DFT results

crystal & symmetry & method & remark & excess enthalpy over a mechanical mixture of Cmcm Rb$_{2}$AgSb and Cmcm K$_{2}$AgSb [meV per atom] \\
\hline
ordered K$_{0.5}$Rb$_{1.5}$AgSb & Pm, #6 & r2SCAN+D4 & doubtful: it includes the strain energy of another functional's geometry & 2.755 \\
ordered K$_{1.5}$Rb$_{0.5}$AgSb & Pm, #6 & r2SCAN+D4 & doubtful: it includes the strain energy of another functional's geometry & 3.099 \\